Calculated properties

r2SCAN shifted to the HSE06 gap run on GdScS3 in Pnma, #62 finished: photon energy hν at the 1 per micron onset of direct absorption = 3.05 eV, calculated absorption edge offset above E_g = 0.26 eV, photon energy hν at the 10 per micron onset of direct absorption = 3.36 eV, optical absorption coefficient for vertical transitions at a wavelength of 589 nm = 0.00 per μm, limiting efficiency of a 0.5-micrometre-thick solar cell based on the direct absorption spectrum = 4.0 %
r2SCAN shifted to the HSE06 gap run on NaAlMo2O8 in C2/c, #15 finished: photon energy hν at the 1 per micron onset of direct absorption = 5.53 eV, calculated absorption edge offset above E_g = 0.21 eV, photon energy hν at the 10 per micron onset of direct absorption = 5.64 eV, optical absorption coefficient for vertical transitions at a wavelength of 589 nm = 0.00 per μm, limiting efficiency of a 0.5-micrometre-thick solar cell based on the direct absorption spectrum = 0.0 %
r2SCAN+U shifted to the HSE06 gap run on LiTaMo2O6 in R3, #146 finished: photon energy hν at the 1 per micron onset of direct absorption = 2.77 eV, calculated absorption edge offset above E_g = 0.16 eV, photon energy hν at the 10 per micron onset of direct absorption = 3.11 eV, optical absorption coefficient for vertical transitions at a wavelength of 589 nm = 0.00 per μm, limiting efficiency of a 0.5-micrometre-thick solar cell based on the direct absorption spectrum = 6.8 %
r2SCAN+rVV10 shifted to the HSE06 gap run on Hg3GeO4 in P1, #1 finished: photon energy hν at the 1 per micron onset of direct absorption = 3.29 eV, calculated absorption edge offset above E_g = 0.50 eV, photon energy hν at the 10 per micron onset of direct absorption = 3.52 eV, optical absorption coefficient for vertical transitions at a wavelength of 589 nm = 0.00 per μm, limiting efficiency of a 0.5-micrometre-thick solar cell based on the direct absorption spectrum = 1.9 %
r2SCAN shifted to the HSE06 gap run on CsLu2F7 in Cmmm finished: photon energy hν at the 1 per micron onset of direct absorption = 9.04 eV, calculated absorption edge offset above E_g = 0.27 eV, photon energy hν at the 10 per micron onset of direct absorption = 10.40 eV, optical absorption coefficient for vertical transitions at a wavelength of 589 nm = 0.00 per μm, limiting efficiency of a 0.5-micrometre-thick solar cell based on the direct absorption spectrum = 0.0 %
r2SCAN+U shifted to the HSE06 gap run on CoSn(PO4)2 in P21/m, #11 finished: photon energy hν at the 1 per micron onset of direct absorption = 4.50 eV, calculated absorption edge offset above E_g = 0.95 eV, photon energy hν at the 10 per micron onset of direct absorption = 5.86 eV, optical absorption coefficient for vertical transitions at a wavelength of 589 nm = 0.00 per μm, limiting efficiency of a 0.5-micrometre-thick solar cell based on the direct absorption spectrum = 0.0 %
r2SCAN shifted to the HSE06 gap run on K2Cu3(SeO3)4 in P-1, #2 finished: photon energy hν at the 1 per micron onset of direct absorption = 3.63 eV, calculated absorption edge offset above E_g = 0.04 eV, photon energy hν at the 10 per micron onset of direct absorption = 3.79 eV, optical absorption coefficient for vertical transitions at a wavelength of 589 nm = 0.00 per μm, limiting efficiency of a 0.5-micrometre-thick solar cell based on the direct absorption spectrum = 0.6 %
r2SCAN shifted to the HSE06 gap run on SrHfO3 in Imma, #74 finished: photon energy hν at the 1 per micron onset of direct absorption = 5.95 eV, calculated absorption edge offset above E_g = 0.31 eV, photon energy hν at the 10 per micron onset of direct absorption = 6.33 eV, optical absorption coefficient for vertical transitions at a wavelength of 589 nm = 0.00 per μm, limiting efficiency of a 0.5-micrometre-thick solar cell based on the direct absorption spectrum = 0.0 %
r2SCAN shifted to the HSE06 gap run on NaCeO(AsO4) in C2/c, #15 finished: photon energy hν at the 1 per micron onset of direct absorption = 4.44 eV, calculated absorption edge offset above E_g = 0.39 eV, photon energy hν at the 10 per micron onset of direct absorption = 4.79 eV, optical absorption coefficient for vertical transitions at a wavelength of 589 nm = 0.00 per μm, limiting efficiency of a 0.5-micrometre-thick solar cell based on the direct absorption spectrum = 0.0 %
r2SCAN+rVV10 shifted to the HSE06 gap run on FrK5I6 in C2/m, #12 finished: photon energy hν at the 1 per micron onset of direct absorption = 4.88 eV, calculated absorption edge offset above E_g = 0.04 eV, photon energy hν at the 10 per micron onset of direct absorption = 5.71 eV, optical absorption coefficient for vertical transitions at a wavelength of 589 nm = 0.00 per μm, limiting efficiency of a 0.5-micrometre-thick solar cell based on the direct absorption spectrum = 0.0 %
r2SCAN+rVV10 shifted to the HSE06 gap run on C26H18N6O12 in P-1, #2 finished: photon energy hν at the 1 per micron onset of direct absorption = 3.24 eV, calculated absorption edge offset above E_g = 0.28 eV, photon energy hν at the 10 per micron onset of direct absorption = 3.39 eV, optical absorption coefficient for vertical transitions at a wavelength of 589 nm = 0.00 per μm, limiting efficiency of a 0.5-micrometre-thick solar cell based on the direct absorption spectrum = 3.2 %
r2SCAN+rVV10 shifted to the HSE06 gap run on CsLiYCl5 in C2/c, #15 finished: photon energy hν at the 1 per micron onset of direct absorption = 6.39 eV, calculated absorption edge offset above E_g = 0.19 eV, photon energy hν at the 10 per micron onset of direct absorption = 6.61 eV, optical absorption coefficient for vertical transitions at a wavelength of 589 nm = 0.00 per μm, limiting efficiency of a 0.5-micrometre-thick solar cell based on the direct absorption spectrum = 0.0 %
r2SCAN+U shifted to the HSE06 gap run on Y2NiTiO6 in P21/c, #14 finished: photon energy hν at the 1 per micron onset of direct absorption = 4.58 eV, calculated absorption edge offset above E_g = 0.15 eV, photon energy hν at the 10 per micron onset of direct absorption = 4.70 eV, optical absorption coefficient for vertical transitions at a wavelength of 589 nm = 0.00 per μm, limiting efficiency of a 0.5-micrometre-thick solar cell based on the direct absorption spectrum = 0.0 %
r2SCAN shifted to the HSE06 gap run on Pb2ZrTiO6 in P4mm, #99 finished: photon energy hν at the 1 per micron onset of direct absorption = 4.14 eV, calculated absorption edge offset above E_g = 1.12 eV, photon energy hν at the 10 per micron onset of direct absorption = 4.54 eV, optical absorption coefficient for vertical transitions at a wavelength of 589 nm = 0.00 per μm, limiting efficiency of a 0.5-micrometre-thick solar cell based on the direct absorption spectrum = 0.2 %
r2SCAN shifted to the HSE06 gap run on Pb2BrF3 in C2/m, #12 finished: photon energy hν at the 1 per micron onset of direct absorption = 4.69 eV, calculated absorption edge offset above E_g = 0.09 eV, photon energy hν at the 10 per micron onset of direct absorption = 5.10 eV, optical absorption coefficient for vertical transitions at a wavelength of 589 nm = 0.00 per μm, limiting efficiency of a 0.5-micrometre-thick solar cell based on the direct absorption spectrum = 0.0 %
r2SCAN shifted to the HSE06 gap + spin-orbit coupling run on K6U2Mo4O21 in P-1, #2 finished: photon energy hν at the 1 per micron onset of direct absorption = 3.80 eV, calculated absorption edge offset above E_g = 0.01 eV, photon energy hν at the 10 per micron onset of direct absorption = 5.04 eV, optical absorption coefficient for vertical transitions at a wavelength of 589 nm = 0.00 per μm, limiting efficiency of a 0.5-micrometre-thick solar cell based on the direct absorption spectrum = 0.2 %
r2SCAN shifted to the HSE06 gap run on Na4Ge2S5 in P-1, #2 finished: photon energy hν at the 1 per micron onset of direct absorption = 3.44 eV, calculated absorption edge offset above E_g = 0.12 eV, photon energy hν at the 10 per micron onset of direct absorption = 3.69 eV, optical absorption coefficient for vertical transitions at a wavelength of 589 nm = 0.00 per μm, limiting efficiency of a 0.5-micrometre-thick solar cell based on the direct absorption spectrum = 1.4 %
r2SCAN shifted to the HSE06 gap run on LiSGaF (LiSrGaF6) in P-31c, #163 finished: photon energy hν at the 1 per micron onset of direct absorption = 9.11 eV, calculated absorption edge offset above E_g = 0.16 eV, photon energy hν at the 10 per micron onset of direct absorption = 9.53 eV, optical absorption coefficient for vertical transitions at a wavelength of 589 nm = 0.00 per μm, limiting efficiency of a 0.5-micrometre-thick solar cell based on the direct absorption spectrum = 0.0 %
r2SCAN shifted to the HSE06 gap run on Hf3ZrO8 in P1 finished: photon energy hν at the 1 per micron onset of direct absorption = 6.13 eV, calculated absorption edge offset above E_g = 0.35 eV, photon energy hν at the 10 per micron onset of direct absorption = 6.40 eV, optical absorption coefficient for vertical transitions at a wavelength of 589 nm = 0.00 per μm, limiting efficiency of a 0.5-micrometre-thick solar cell based on the direct absorption spectrum = 0.0 %
r2SCAN+rVV10 shifted to the HSE06 gap run on C12H14N4O6Zn in P-1, #2 finished: photon energy hν at the 1 per micron onset of direct absorption = 4.42 eV, calculated absorption edge offset above E_g = 0.44 eV, photon energy hν at the 10 per micron onset of direct absorption = 5.05 eV, optical absorption coefficient for vertical transitions at a wavelength of 589 nm = 0.00 per μm, limiting efficiency of a 0.5-micrometre-thick solar cell based on the direct absorption spectrum = 0.0 %
r2SCAN shifted to the HSE06 gap run on orthorhombic Sm2TiO5 (remark: 4f levels left out) finished: photon energy hν at the 1 per micron onset of direct absorption = 5.31 eV, calculated absorption edge offset above E_g = 0.11 eV, photon energy hν at the 10 per micron onset of direct absorption = 5.53 eV, optical absorption coefficient for vertical transitions at a wavelength of 589 nm = 0.00 per μm, limiting efficiency of a 0.5-micrometre-thick solar cell based on the direct absorption spectrum = 0.0 %
r2SCAN+rVV10 shifted to the HSE06 gap run on C18H12O14Yb2 in P-1 finished: photon energy hν at the 1 per micron onset of direct absorption = 4.12 eV, calculated absorption edge offset above E_g = 0.00 eV, photon energy hν at the 10 per micron onset of direct absorption = 6.97 eV, optical absorption coefficient for vertical transitions at a wavelength of 589 nm = 0.00 per μm, limiting efficiency of a 0.5-micrometre-thick solar cell based on the direct absorption spectrum = 0.0 %
r2SCAN+rVV10 shifted to the HSE06 gap run on C6H6F4N4O8 in P21/c finished: photon energy hν at the 1 per micron onset of direct absorption = 5.89 eV, calculated absorption edge offset above E_g = 0.01 eV, photon energy hν at the 10 per micron onset of direct absorption = 5.94 eV, optical absorption coefficient for vertical transitions at a wavelength of 589 nm = 0.00 per μm, limiting efficiency of a 0.5-micrometre-thick solar cell based on the direct absorption spectrum = 0.0 %
r2SCAN+rVV10 shifted to the HSE06 gap run on C6H6CrN4S2 in P212121, #19 finished: photon energy hν at the 1 per micron onset of direct absorption = 3.52 eV, calculated absorption edge offset above E_g = 0.46 eV, photon energy hν at the 10 per micron onset of direct absorption = 3.57 eV, optical absorption coefficient for vertical transitions at a wavelength of 589 nm = 0.00 per μm, limiting efficiency of a 0.5-micrometre-thick solar cell based on the direct absorption spectrum = 1.3 %
r2SCAN shifted to the HSE06 gap + spin-orbit coupling run on BaAtF in P4/nmm, #129 finished: photon energy hν at the 1 per micron onset of direct absorption = 4.01 eV, calculated absorption edge offset above E_g = 0.30 eV, photon energy hν at the 10 per micron onset of direct absorption = 4.69 eV, optical absorption coefficient for vertical transitions at a wavelength of 589 nm = 0.00 per μm, limiting efficiency of a 0.5-micrometre-thick solar cell based on the direct absorption spectrum = 0.1 %
r2SCAN+rVV10 shifted to the HSE06 gap run on PrSCl in P21/c, #14 (remark: 4f levels left out) finished: photon energy hν at the 1 per micron onset of direct absorption = 3.77 eV, calculated absorption edge offset above E_g = 0.13 eV, photon energy hν at the 10 per micron onset of direct absorption = 3.85 eV, optical absorption coefficient for vertical transitions at a wavelength of 589 nm = 0.00 per μm, limiting efficiency of a 0.5-micrometre-thick solar cell based on the direct absorption spectrum = 0.3 %
r2SCAN+rVV10 shifted to the HSE06 gap run on SrCd3Cl8 in R-3m, #166 finished: photon energy hν at the 1 per micron onset of direct absorption = 5.00 eV, calculated absorption edge offset above E_g = 0.18 eV, photon energy hν at the 10 per micron onset of direct absorption = 5.85 eV, optical absorption coefficient for vertical transitions at a wavelength of 589 nm = 0.00 per μm, limiting efficiency of a 0.5-micrometre-thick solar cell based on the direct absorption spectrum = 0.0 %
r2SCAN+rVV10 shifted to the HSE06 gap run on C4H8CdF4MoN2O4 in P3221, #154 finished: photon energy hν at the 1 per micron onset of direct absorption = 4.70 eV, calculated absorption edge offset above E_g = 0.26 eV, photon energy hν at the 10 per micron onset of direct absorption = 5.38 eV, optical absorption coefficient for vertical transitions at a wavelength of 589 nm = 0.00 per μm, limiting efficiency of a 0.5-micrometre-thick solar cell based on the direct absorption spectrum = 0.0 %
r2SCAN shifted to the HSE06 gap run on Ba2H3Cl in P-3m1, #164 finished: photon energy hν at the 1 per micron onset of direct absorption = 3.57 eV, calculated absorption edge offset above E_g = 0.54 eV, photon energy hν at the 10 per micron onset of direct absorption = 3.88 eV, optical absorption coefficient for vertical transitions at a wavelength of 589 nm = 0.00 per μm, limiting efficiency of a 0.5-micrometre-thick solar cell based on the direct absorption spectrum = 0.9 %
r2SCAN shifted to the HSE06 gap run on RbCdPdF6 in Imma, #74 finished: photon energy hν at the 1 per micron onset of direct absorption = 3.31 eV, calculated absorption edge offset above E_g = 0.21 eV, photon energy hν at the 10 per micron onset of direct absorption = 3.35 eV, optical absorption coefficient for vertical transitions at a wavelength of 589 nm = 0.00 per μm, limiting efficiency of a 0.5-micrometre-thick solar cell based on the direct absorption spectrum = 1.9 %
r2SCAN shifted to the HSE06 gap run on Cs4PuF7 in C2/m, #12 finished: photon energy hν at the 1 per micron onset of direct absorption = 3.57 eV, calculated absorption edge offset above E_g = 0.30 eV, photon energy hν at the 10 per micron onset of direct absorption = 9.23 eV, optical absorption coefficient for vertical transitions at a wavelength of 589 nm = 0.00 per μm, limiting efficiency of a 0.5-micrometre-thick solar cell based on the direct absorption spectrum = 0.4 %
r2SCAN shifted to the HSE06 gap run on PbBi2MgO6 in R3 finished: photon energy hν at the 1 per micron onset of direct absorption = 3.69 eV, calculated absorption edge offset above E_g = 0.35 eV, photon energy hν at the 10 per micron onset of direct absorption = 3.69 eV, optical absorption coefficient for vertical transitions at a wavelength of 589 nm = 0.00 per μm, limiting efficiency of a 0.5-micrometre-thick solar cell based on the direct absorption spectrum = 0.5 %